Computed values

## WSiC2 (space group P6_3/mmc)
r²SCAN results
energy of formation: 0.24 eV/atom

## Ga2SbSe2 (space group R-3m)
r²SCAN+rVV10 results
shear modulus: 16 GPa
Young's modulus: 40 GPa